amorphous InGaZnO4 of low density (5.24 g/cm³), O atom (bonded to 1 Ga and 2 Zn at 1.82 to 1.99 Å), defect-free, quenched sample 5; LAK on r2SCAN geometries (remark: such values missed their lab check; a learned potential made the glass); quadrupole coupling C_Q of ¹⁷O: 4.14 MHz
hydroxylated α-Al2O3(0001), with 5.1 terminal OH and 5.1 bridging OH per nm², reaction O-H* + Hf(NEtMe)4 → O-Hf(NEtMe)3* + HNEtMe (first ligand exchange), 1.37 nm² surface cell; rev-vdW-DF2//r2SCAN+rVV10 (remark: not checked against measurements); adsorption energy before reaction (negative if bound): -0.76 eV; reaction energy (from the separated reactants to the separated products): -1.27 eV; reaction energy (from the separated reactants to the separated products, at the best site found): -1.34 eV; reaction energy (from the separated reactants to the adsorbed products, before desorption): -1.66 eV; desorption energy of the gaseous product: 0.40 eV